Computed values

| crystal | space group | system | method | result |
|---|---|---|---|---|
| Mg2AlTi9N12 | P-3m1 | - | DFT (r2SCAN) | formation energy -1.77 eV/atom |
| tetragonal AlTi7N8 | No. 123 | - | DFT (r2SCAN) | shear modulus 203 GPa; Young's modulus 495 GPa |
| CuFeSe2 | P-4m2 | temperature: 300 | Boltzmann equation in r2SCAN | mean width of the phonons, as a share of their frequency, at 300 K by the Boltzmann equation in r2SCAN 2.06 %; share of the lattice thermal conductivity that is tunnelling between modes at 300 K by the Boltzmann equation in r2SCAN 0.74 % |
| monoclinic SrCaLuInTe4 | No. 10 | - | DFT (r2SCAN) | volume 34.2 Å³/atom |